DFT results

We ran r2SCAN meta-GGA on a neutral Pt vacancy in MoRh4Pt4 (I4/mmm) (27-atom cell, from the pure elements) and found that its formation enthalpy is 1.68 eV.